First-principles data

Cu/Al(111) (single adatom, 3% biaxial tensile strain); r²SCAN+rVV10 (remark: this method missed its lab check on metal adatoms); adatom adsorption energy, E$_{ads}$ = E(slab+atom) − E(slab) − E(atom): -3.222 eV
oxygen interstitial (O_i) in amorphous Ga-Zn oxide with Ga:Zn = 5:1, site adopting a peroxide structure at charge 0, where one O sits 2.00 Å from Ga and 2.32 Å from Zn, and the other 1.89 and 1.93 Å from two Ga, electron chemical potential at the CBM, energies relative to ½O$_{2}$; DD-PBE0 (remark: a learned potential made the glass; not checked against measurements, and a related check on crystals missed; a single hole may be bound too weakly; one site in one model); formation energy in charge state -1: -1.10 eV
MoP in P-6m2, gallium diffusion via vacancies, at a P lattice site with a paired P vacancy, rich limits bounded by the pure elements or by spontaneously forming vacancies, no competing compounds included; PBEsol on r²SCAN geometries (remark: the same calculation in r2SCAN missed its lab check; diffusion in real samples may be far faster); activation energy of diffusion with equilibrium vacancies, Mo-rich: 3.61 eV; activation energy of diffusion with equilibrium vacancies, P-rich: 5.13 eV
AlInP$_{2}$ in P-4m2, hydrogen at an interstitial site ($\mathrm{H_{i}}$), Δμ$_{i}$ = 0 for all elements, relative to the elemental phases; rev-vdW-DF2 with HSE06 band edges (remark: a lower state may be missing; not checked against measurements); energy of defect formation with the Fermi level at the gap centre: 1.32 eV; preferred defect charge q with the electron chemical potential at mid-gap: 1 e
I-adsorbed Ge(100) (θ = 4.7 I/nm², clean starting surface: p(2×2), buckled dimers), removal of one surface atom as GeI2(g), A = 1.28 nm² per surface cell; RPBE//r²SCAN+rVV10 (remark: not checked against measurements; an upper bound); ΔE$_{rem}$ (minimum over sites found, any ligands supplied by the surface): 1.79 eV
clean (001) surface of monoclinic ZrO$_{2}$, ordered monolayer of the sulfonic acid C6H6O3S (R-SO3H → RSO3* + H*, R = phenyl, H* on a surface anion), surface density 3.73 molecules per nm², 1 in each cell; rev-vdW-DF2 (remark: not checked against measurements; the surface may rebuild to a lower form; includes a rearrangement of the surface); per-molecule reaction energy ΔE$_{r}$ (from the uncoated surface and gaseous reactant, ΔE$_{r}$ < 0 favorable): -2.76 eV; reaction energy per unit area relative to the uncoated surface and gas-phase molecules (negative = favorable): -10.3 eV/nm²
alpha-quartz SiO$_{2}$ in P3$_{2}$21, copper-boron pair ($\mathrm{Cu_{i}}$–$\mathrm{B_{Si}}$), total spin moment of 0 μB in the 0 charge state and 1 μB in the -1 charge state; HISS + one-dimensional multiphonon theory with HSE06 coupling (remark: one charge is never the lowest (negative U); from an extrapolated curve; such values missed their lab check badly, and real capture can be far faster); σ$_{n}$(T = 300 K) for direct multiphonon capture of an electron at a defect of charge 0: 2.7e-18 cm²
CH$_{2}$NH* → CHNH* + H* on Al/Ru-terminated RuAl(110); rev-vdW-DF2; C–H distance in the transition state, breaking bond: 1.44 Å; imaginary frequency of the transition state (magnitude, rigid slab): 635 1/cm; net adsorbate charge at the transition state from Bader analysis: -0.80 e; zero-point energy correction to the forward activation energy: -0.08 eV
amorphous In-Ga-Zn-O (In:Ga:Zn = 5:1:6), O atom (bonded to 2 In and 2 Zn; 3.59 Å from the defect) (the higher in shift of 2 such) at interstitial H (charge -1; as a hydroxyl; nearest metals Zn at 2.3 Å, Zn at 2.4 Å, Zn at 2.5 Å, In at 2.5 Å and Zn at 2.8 Å); r²SCAN (remark: not checked against measurements; a learned potential made the glass; it may ionize in a larger cell; metals trap two of the electrons, and in HSE06 such forms are almost never as stable as charge +1; without the cell's charged background, about 0.2 eV higher per unit of positive charge; with the core hole its sign may differ); O 1s binding energy shift in the initial-state approximation, relative to the O mean in the pristine film: -0.10 eV; initial-state chemical shift of the O 1s XPS binding energy from the same atom's defect-free value: 0.01 eV
zinc-blende SiC (3C, F-43m) with 3.12% V substitution on the Si sublattice (1.5×10²¹ dopants/cm³), periodic dopant array, charge state q = 0, cell fixed to the undoped r2SCAN lattice, local symmetry -42m, no SOC; r²SCAN (remark: not checked against measurements; another form is close in energy, and other methods may prefer it; one dopant per cell can't show mixed charge states); free-carrier-to-dopant ratio n$_{free}$/N$_{dop}$ (carriers in host bands): 0.00
gaseous CoCp(CO)(OH2), name: aqua(carbonyl)(cyclopentadienyl)cobalt; B2GP-PLYP-D3(BJ)//ωB97X-D3(BJ) (remark: the singlet is spin-contaminated, so the true gap may differ much; a ground state's spin is unsure; spin-contaminated); S–T gap E$_{singlet}$ − E$_{triplet}$ (without ZPVE): -0.37 eV
amorphous In-Ga mixed oxide with a molar In-to-Ga ratio of 2:1, O atom (bonded to 3 In and 1 Ga at 1.89 to 2.44 Å), quenched sample no. 7, free of defects; LAK on r²SCAN geometries (remark: such values missed their lab check; a learned potential made the glass; the sign means little, as η is near 1); NQCC C_Q for ¹⁷O: -2.29 MHz
the reaction Co(CH3CH(CH2)CH3)(tmeda)Cl* + H* → Co(tmeda)Cl* + CH3CH(CH3)CH3* on Al/Co-terminated CoAl(110), tmeda: tetramethylethylenediamine; harmonic transition-state theory on optB88-vdW//rev-vdW-DF2 (remark: the same calculation in rev-vdW-DF2 missed its lab check on barriers; the program warned about an electronic state; the barrier may be far too high, as the path may not begin at the reactant's lowest pose; the path may not begin at the reactant's pose); lg(k$_{rev}$/s⁻¹) at 300 °C, site-normalised, unit coverages: 0.7
surface-fluorinated α-Al$_{2}$O$_{3}$(0001), 10.2 F nm⁻², reaction Al* + 3 F* + 2 THF(g) → Al vacancy + AlF3(THF)2(g) at a top Al atom (originally bonded to 3 F and 3 O), for a reconstructed variant of the surface, lateral cell area 1.37 nm²; r²SCAN+rVV10 (remark: not checked against measurements; the surface has many rebuilt forms, and lower ones may exist); overall energy of reaction per atom etched: 2.17 eV
gaseous WH2(PH2)Cp; PW6B95-D3(BJ)//ωB97X-D3(BJ); singlet–triplet energy difference (triplet minus singlet): 31.6 kJ/mol
hydroxylated rutile SnO2(110), with 4.7 terminal OH and 4.7 bridging OH per nm², ordered monolayer of the silanetriol C18H40O3Si (O-H* + R-Si(OH)3 → O-Si(OH)2R* + H2O, R = octadecyl), 4.66 molecules per nm², 2 per cell; optB88-vdW on rev-vdW-DF2 geometries (remark: not checked against measurements; sensitive to the slab's thickness; the silanes aren't cross-linked); per-molecule reaction energy ΔE$_{r}$ (from the uncoated surface and gaseous reactant, ΔE$_{r}$ < 0 favorable): -2.39 eV